[DFT (PBEsol)] RuTi3(110) slab in Fm-3m, 6.6 Å slab: surface energy = 2.12 J/m^2
[DFT (r2SCAN)] FeCr4 in I4/m: density of states N(E) averaged over approximately EF ± 0.4 eV = 0.839 states/eV per atom, spin polarization near the Fermi level = 30.29 %, largest atomic spin magnetic moment = 2.400 μB
[GAM] Rb2P2MnS6 in P21/c: net spin moment = 0.45 μ_B/atom
[DFT (r2SCAN)] SrCa3Cu4 in P3m1, Mg substituting for Ca (site 3 of 3), 1 in 12: density of states N(E) averaged over approximately EF ± 0.4 eV = 0.573 states/eV per atom
[DFT (PBEsol)] InZrTe in I4/mmm (remark: without LO-TO splitting): highest Γ-point phonon frequency = 206 cm^-1
[WC] BiInMg(010) slab in Pnma, 10.0 Å slab (remark: doubtful: it includes the strain energy of another functional's geometry): surface energy = 0.54 J/m^2
[DFT (r2SCAN)] InNi4Zr in F-43m, point defect Cd(In), site fraction 1/4: substitution energy E_sub = 0.22 eV
[DFT (PBEsol)] Ga3AlAg4Se8 in P1: hole effective mass mh* harmonically averaged over directions = 0.193 mₑ, ΔH_mix relative to AgAlSe2 (Pna21) and AgGaSe2 (Pna21) = 0.641 meV per atom
[DFT (PBEsol)] NbNi2Al5 in C2/m, Co substituting for Ni, 1 in 8: substitution energy E_sub = 0.04 eV
[WC] Al2Ag2Ba(100) slab in P4/nmm, 9.2 Å slab: E_vac − EF = 2.90 eV
[PBEsol+DMFT] Ru3Ti2Y(110) slab in P4/mmm, 4.4 Å slab: largest paramagnetic-state d-shell local moment at long times = 0.119 μB, max. d-shell μ_inst = 1.551 μB, quasiparticle mass enhancement 1/Z = 1.145
[DFT-LDA] LaH2I in R-3m, 2D sheet, N = 2 layers: average electron effective mass = 1.45 mₑ